First-principles data

When the band of the antisymmetric C-H stretch of CH3 bonded to Mo (one mode per cell) at the reacting site after the step O-MoCl4* + AlMe3 → O-MoMeCl3* + AlMe2Cl (earlier: MoCl5 binds at O-H and loses Cl as HCl) on α-cristobalite SiO₂(101) slab bearing 4.9 single silanols (≡Si-OH) per square nanometer of surface (lateral cell size 1.6 nm²) is calculated with DFT-PBEsol (remark: such values missed their lab check in r2SCAN+rVV10; the product may have lower forms), the harmonic vibrational frequency is 3084 cm-1.
When a vanadium-on-Sn substitution in rutile SnO₂ (global-minimum configuration found for each charge state) is calculated with DFT-r2SCAN (remark: not checked against measurements), the relaxation volume for q = -1, E_F at the VBM is -2.6 Å³ and the relaxation volume at charge -1, Fermi level at the bottom of the conduction band is -11.2 Å³.
When a normal C–C bond with one extra F close to the SiO₂/4H-SiC interface on the polar faces (model 4) (1.1 Å inside 4H-SiC from interface 1, SiO₂/4H-SiC on the (0001) Si face) is calculated with HISS (remark: one site in one model; a metastable level in HSE06; the passivant doesn't stay bonded at the defect; the defect moves or rebonds away from this site; the same calculation in HSE06 missed its lab check), the ε(+1/0) − E_VBM, 4H-SiC is 1.80 eV.
When Ti at the Σ5 (210)[001] symmetric tilt grain boundary in fcc Al (one solute atom per 0.89 nm²) is calculated with DFT-PBEsol (remark: the same calculation in r2SCAN missed its lab check; may depend on the cell's size), the segregation energy at the preferred site with respect to the substitutional position in bulk Al (negative = exothermic) is -0.13 eV.
When a polar orthorhombic Hf₀.₅Zr₀.₅O₂(111) thin film (space group Pca2_1) with platinum (111) top and bottom electrodes shorted together (6 cation planes thick, ordered alloy, fcc Pt strained to fit the film, abrupt single-domain model, polarization counted from cubic fluorite, polarized from bottom to top, with one O vacancy just under cation plane 3 from the bottom (by its place in the cubic fluorite), on a site that is threefold in the bulk, one per 45 Å², neutral cell) is calculated with r2SCAN+rVV10 (remark: not checked against measurements; an electrode reconstructed; includes a local reversal of the film's polarization; the defect may be spread over several sites; includes a change in the film far from the defect; includes a slide or shear of the stack; includes the electrode's rearranging), the uncorrected vacancy formation energy referenced to O₂ at 0 K is 4.23 eV.
We ran DFT-HSE06 on a pair made of Au on a lattice site and vanadium in an interstitial position in Si (charge -1, spin 3/2, about C3v symmetry, nucleus: Si with 4 Si at 2.34 to 2.36 Å, 5.97 Å from the atom with the most spin, mean of 3 alike) (remark: sensitive to the k-mesh; the isotropic part lacks core polarization) and found that its A_iso(²⁹Si) is -4.56 MHz and its ²⁹Si anisotropic HFCC A_aniso (A∥ = A_iso + 2A_aniso) is -0.36 MHz.
When rock salt AlN with As on 4.17% of the anion sites (Al₄₈N₄₆As₂ cell at its equilibrium lattice parameters) is calculated with HSE06 on r2SCAN+rVV10 geometries (remark: not checked against measurements), the VBM relative to wurtzite, aligned at the anions is 1.41 eV and the lowest unoccupied level relative to that of the wurtzite phase, aligned at the anions is 0.27 eV.
We ran DFT-HSE06 on a Nb-on-Ge substitution in rutile GeO₂ (#136) (global-minimum configuration found for each charge state) (remark: the supercell may bias an open shell's anisotropy; not checked against measurements) and found that its ΔE^f (q = 0, hydrostatic, ΔV/V_0 = -1.5%) is 186 meV, its ΔE^f (q = 0, hydrostatic, ΔV/V_0 = +1.5%) is -175 meV, its strain-induced shift in formation energy under -2% in-plane biaxial strain on (001), charge state q = 0 is 213 meV, its strain-induced shift in formation energy under +2% in-plane biaxial strain on (001), charge state q = 0 is -130 meV, its ΔE^f (q = 0, σ ∥ [100], ε = -1%) is 24 meV and its ΔE^f (q = 0, σ ∥ [100], ε = +1%) is -24 meV.